{"compound": "rhombohedral AsBiSe3", "space_group": "R3m, rhombohedral", "system": "external pressure of 3 GPa", "method": "rVV10", "lowest ω_opt(Γ) (< 0 if imaginary) [1/cm]": 50.38}